Relaxed structures from a DFT study of C on B's site in BN (P63/mmc); at the measured lattice

They can include metastable forms, forms that only their symmetry keeps from distorting, and reference structures, such as a clean host or a free molecule. Many lattices were held, and may come from another functional. Learned potentials proposed many of the starting structures, and made any amorphous part.

A supercell with the defect (83 B, 1 C and 84 N atoms, charge -1), relaxed in r2SCAN:
168
Lattice="-8.764 6.5056 -6.661 -8.764 6.5056 6.661 8.764 6.5056 -6.661" pbc="T T T"
N -0.002 11.575 -11.655
B -1.26 12.291 -11.675
N -1.254 13.743 -11.671
B -6.258 9.39 -8.298
B -1.256 9.39 -8.298
B 1.25 9.392 -8.325
B 3.755 9.392 -8.327
N -5.008 10.113 -8.28
N -2.506 10.113 -8.28
N -0.001 10.115 -8.318
N 2.503 10.115 -8.327
B -5.008 11.555 -8.316
B -2.506 11.555 -8.316
B -0.001 11.56 -8.325
N -6.26 12.282 -8.329
N -3.757 12.282 -8.322
N -1.254 12.282 -8.329
B -6.261 13.728 -8.333
B -3.757 13.727 -8.332
B -1.253 13.728 -8.333
N -5.009 14.452 -8.333
N -2.505 14.452 -8.333
B -5.008 15.899 -8.329
N -6.259 16.622 -8.329
B -3.757 9.38 -8.23
N -3.757 7.947 -8.082
N -6.261 5.069 -4.98
N -3.754 5.068 -4.976
N -1.246 5.069 -4.981
N 1.259 5.069 -4.995
N 3.766 5.062 -5.037
N 6.255 5.062 -5.037
B -7.517 5.791 -4.986
B -5.008 5.791 -4.972
B -2.499 5.791 -4.972
B 0.009 5.791 -4.988
B 2.517 5.785 -5.014
B 5.01 5.79 -5.03
N -7.514 7.239 -4.986
N -5.007 7.236 -4.962
N -2.5 7.236 -4.962
N 0.006 7.238 -4.987
N 2.511 7.237 -5.01
N 5.01 7.242 -5.016
B -8.767 7.963 -4.999
B -6.26 7.96 -4.976
B -3.754 7.959 -4.967
B -1.248 7.959 -4.976
B 1.26 7.962 -4.999
B 3.761 7.967 -5.011
B 6.261 7.967 -5.011
N -8.765 9.41 -5.005
N -6.259 9.406 -4.982
N -3.753 9.405 -4.963
N -1.248 9.405 -4.983
N 1.258 9.41 -5.005
N 3.759 9.413 -5.005
B -10.019 10.143 -5.016
B -7.512 10.131 -4.999
B -5.006 10.128 -4.976
B -2.501 10.128 -4.977
B 0.005 10.13 -4.999
B 2.511 10.143 -5.016
N -10.018 11.587 -5.036
N -7.511 11.575 -5.009
N -5.006 11.574 -4.987
N -2.501 11.574 -4.988
N 0.003 11.575 -5.01
B -8.767 12.302 -5.028
B -6.261 12.297 -5.001
B -3.754 12.296 -4.99
B -1.247 12.297 -5.002
N -8.774 13.742 -5.037
N -6.263 13.743 -5.005
N -3.754 13.743 -4.995
N -1.244 13.743 -5.006
B -10.047 14.46 -5.012
B -7.524 14.463 -5.014
B -5.01 14.465 -4.997
B -2.497 14.465 -4.998
N -10.017 15.912 -4.966
N -7.514 15.911 -4.996
N -5.008 15.911 -4.993
B -8.776 16.629 -4.983
B -6.265 16.632 -4.99
B -2.504 2.887 -1.667
B 0 2.887 -1.664
N -3.757 3.609 -1.666
N -1.253 3.61 -1.666
N 1.251 3.609 -1.657
B -6.26 5.056 -1.659
B -3.757 5.057 -1.658
B -1.254 5.056 -1.659
B 1.251 5.054 -1.664
N -7.513 5.778 -1.664
N -5.009 5.778 -1.657
N -2.505 5.778 -1.657
N -0.001 5.778 -1.665
B -7.512 7.225 -1.662
B -0.002 7.225 -1.663
N -8.766 7.947 -1.671
N -6.262 7.948 -1.66
N -3.757 7.947 -1.653
N -1.252 7.947 -1.66
N 1.252 7.947 -1.671
B -11.269 9.393 -1.668
B -8.766 9.393 -1.668
B -6.261 9.392 -1.659
B -1.253 9.392 -1.659
B 1.253 9.393 -1.669
N -12.521 10.116 -1.659
N -10.018 10.116 -1.667
N -7.515 10.116 -1.666
N -5.01 10.115 -1.656
N -2.504 10.115 -1.656
N 0.001 10.116 -1.667
B -15.021 11.564 -1.653
B -10.021 11.564 -1.653
B -7.516 11.561 -1.664
B -5.01 11.559 -1.66
B -2.504 11.559 -1.66
B 0.002 11.561 -1.665
N -8.767 12.285 -1.658
N -6.262 12.284 -1.667
N -3.757 12.283 -1.665
N -1.252 12.284 -1.668
B -8.77 13.731 -1.654
B -6.263 13.729 -1.669
B -3.757 13.728 -1.668
B -1.251 13.729 -1.669
N -7.515 14.452 -1.666
N -5.01 14.452 -1.67
N -2.504 14.452 -1.671
B -5.007 7.225 -1.641
B -2.507 7.225 -1.64
B -3.757 9.39 -1.637
B -12.521 11.565 -1.638
N -13.771 12.286 -1.62
N -11.27 12.286 -1.619
B -13.762 13.735 -1.571
B -11.279 13.735 -1.57
N -15.022 14.452 -1.621
N -10.02 14.452 -1.62
N -6.253 5.081 1.624
B -7.504 5.796 1.632
N -7.498 7.237 1.623
B -8.747 7.958 1.647
B -6.223 7.955 1.648
N -2.502 2.907 1.656
B -3.754 3.641 1.672
N -3.754 5.076 1.697
B -4.996 5.826 1.653
B -2.512 5.826 1.653
N -4.977 7.257 1.687
N -2.531 7.257 1.688
N -11.264 9.405 1.668
N -8.757 9.405 1.665
N -6.254 9.406 1.694
N -3.754 9.373 1.692
B -12.518 10.127 1.674
B -10.007 10.127 1.671
B -7.495 10.124 1.678
B -4.982 10.105 1.654
B -2.525 10.105 1.654
C -3.754 7.959 2.162
N -7.511 5.779 5.003
B -7.507 7.225 5.008
N -8.763 7.947 4.994
